{"formula": "Ba6GeO8", "sg": "Fm-3m", "xc": "PBEsol", "me* [m0]": 0.39}
{"formula": "LuGeNO2", "sg": "Imma", "xc": "PBEsol", "me* [m0]": 0.79}
{"formula": "half-Heusler NbIrSn", "xc": "WC", "me* [m0]": 0.22}
{"formula": "Ba2AlNbO6", "sg": "Fm-3m", "xc": "PBEsol", "remark": "doubtful", "me* [m0]": 0.96}
{"formula": "MgIn2S4", "sg": "I-4", "xc": "r2SCAN", "me* [m0]": 0.27}
{"formula": "Ti2SnO6", "sg": "Ima2", "xc": "r2SCAN", "me* [m0]": 1.37}
{"formula": "Sr3Al2MoO9", "sg": "P-3m1", "xc": "r2SCAN", "remark": "doubtful", "me* [m0]": 1.05}
{"formula": "CsIrS2", "sg": "R3m", "xc": "r²SCAN+D3(BJ)-ATM", "me* [m0]": 0.50}
{"formula": "InGa4SbP4", "sg": "Cm", "xc": "r2SCAN", "remark": "doubtful", "me* [m0]": 0.10}
{"formula": "K2ScCl5", "sg": "P4/mmm", "xc": "r²SCAN+D3(BJ)-ATM+SOC", "remark": "doubtful", "me* [m0]": 2.56}
{"formula": "Mg2LaZnP3", "sg": "P63/mmc", "xc": "HSE06", "me* [m0]": 0.43}
{"formula": "Pb2HfZrO6", "sg": "P1", "xc": "LDA", "me* [m0]": 0.33}